Crystal; Symmetry; Case; Functional; Remark; Result
MgO; Fm-3m; interstitial H next to interstitial H, charge -1, spin 1/2, about D2h symmetry, nucleus: O with 4 Mg at 1.90 to 2.04 Å and 2 H at 2.02 Å, 2.02 Å from the atom with the most spin, mean of 2 alike; DD-PBE0 on HSE06 geometries; this charge is never the stable one; "isotropic ¹⁷O HFCC 4.73 MHz; A_dip(¹⁷O) (A∥ = A_iso + 2A_dip) -6.22 MHz; ¹⁷O quadrupole coupling constant 3.16 MHz; local spin population from Voronoi analysis 0.032 electrons"
a-InGaZnO (In:Ga:Zn = 4:2:3); -; Ga atom (bonded to 4 O at 1.83 to 1.88 Å), quenched sample no. 3, free of defects; HSE06 on r2SCAN geometries; "such values missed their lab check; a learned potential made the glass"; ⁷¹Ga quadrupolar coupling constant C_Q -12.6 MHz
ion-pair production in the gas phase (e + ZrH2F2 → ZrH2F⁺ + F⁻ + e); -; -; B2GP-PLYP-D3(BJ)//ωB97X-D3(BJ); not checked against measurements; thermochemical threshold Eth(0 K) 11.10 eV
Pca2_1 Hf0.5Zr0.5O2:(Y,Ce) with 6.25% Y and 3.12% Ce on the cation sublattice and 1.56% charge-compensating V_O on the O sublattice; -; zero external stress, one Zr15Hf14Y2CeO63 SQS supercell, one domain, index 1 for the long axis and 3 for the polar axis, pointing along P relative to fluorite; LDA; not checked against measurements; "elastic tensor component C44 82 GPa; elastic tensor component C55 83 GPa; elastic tensor component C66 115 GPa"
gas-phase reaction HN(CH3)2 + SiCl(OSiH3)3 → HCl + Si(OSiH3)3(N(CH3)2); -; "second reactant: a molecular model of a chloride; surface modeled: silica"; transition-state theory with Eckart tunneling on r2SCAN-D4//ωB97X-D3(BJ); "not checked against measurements; overstated, as the saddle lies below the reactants"; "log10 rate constant (cm3 molecule-1 s-1, 100 °C, high-P limit) -18.6; log10 rate constant (cm3 molecule-1 s-1, 200 °C, high-P limit) -18.2; log10 rate constant (cm3 molecule-1 s-1, 300 °C, high-P limit) -17.9; log10 rate constant (cm3 molecule-1 s-1, 400 °C, high-P limit) -17.6"
one Cu atom on free-standing monolayer 1H-MoS2 with Nb in place of one Mo; -; where it lands, in a periodic sheet of 81 atoms; HSE06+rVV10 on r2SCAN+rVV10 geometries; -; "top filled electronic level, measured from the vacuum level on the side where the atom sits -6.14 eV; bottom empty electronic level, measured from the vacuum level on the side where the atom sits -3.99 eV"
bare molybdenum(110); -; "reaction [C4H9S]* + AlEt3 → Et* + [C4H9S]AlEt2 (AlEt3 = triethylaluminium) at a full inhibitor layer of butanethiol (bound by BuSH → C4H9S* + ½ H2; 5.9 per nm²), supercell area 1.54 nm², p_gas = 10 Pa"; transition-state theory on rev-vdW-DF2//r2SCAN+rVV10; "not checked against measurements; from a constrained structure, not a true saddle; with estimated vibrations"; log10 k_fwd (k_fwd in s⁻¹, adsorbed reactant) at 250 °C -26.4
reaction Si(CH3)(OC(CF3)(CHC(CF3)(O)))* → hfac* + SiCH3* on Ru(0001); -; hfac: hexafluoroacetylacetonate; r2SCAN+rVV10//rev-vdW-DF2; the same calculation in rev-vdW-DF2 missed its lab check; ETS − EIS, with the adsorbed reactant as initial state 0.35 eV